Computed values

MgZn2S3 (Cmc21), (100) surface
functional: DFT-r2SCAN
molecular H2 adsorption energy (DFT, r2SCAN): -0.06 eV

monoclinic Ca3Y2SiS4 (C2/m, No. 12)
functional: DFT-r2SCAN
atomic volume: 23.5 Å3/atom

trigonal Ir2ZnAl2 (P-3m1, No. 164)
functional: DFT-r2SCAN
magnetic moment: 0.00 Bohr magnetons per atom

cubic Nb3Ag (Pm-3n, No. 223)
functional: DFT-r2SCAN
remark: the magnetic order is undecided
maximum atomic magnetic moment μ_max: 0.14 μB
saturation magnetisation μ_0M_s: 0.12 T
magnitude of the spin polarisation P at the Fermi energy: 11 %
energetic preference for ferromagnetism over the lowest-lying alternative ordering: 3 meV per magnetic atom